Simulation summary

Lu on Hf's site in monoclinic HfO2 (P21/c) (charge 0, spin 1/2, about C1 symmetry, nucleus: O with 3 Hf at 2.04 to 2.16 Å, 2.71 Å from the atom with the most spin) was studied in PBEsol on HSE06 geometries (remark: a lower, rearranged state exists), where its ¹⁷O Fermi contact term equals -6.07 MHz, its electron–nuclear dipolar coupling constant T for ¹⁷O (A∥ = A_iso + 2T) equals -14.5 MHz, its e²qQ/h for ¹⁷O equals -1.42 MHz and its local spin population from Voronoi analysis equals 0.093 electrons.
Within PBEsol on HSE06 geometries, a pair made of an oxygen self-interstitial and gallium on the aluminum site in α-Al2O3 (R-3c, No. 167) (charge -1, spin 1/2, about C1 symmetry, nucleus: O with 3 Al at 1.81 to 1.96 Å and 1 Ga at 1.91 Å, 3.86 Å from the atom with the most spin) (remark: this charge is never the stable one) is found to have a ¹⁷O Fermi contact term of -29.8 MHz, an electron–nuclear dipolar coupling constant T for ¹⁷O (A∥ = A_iso + 2T) of -9.67 MHz, an e²qQ/h for ¹⁷O of -2.44 MHz and a local spin population from Voronoi analysis of 0.055 electrons.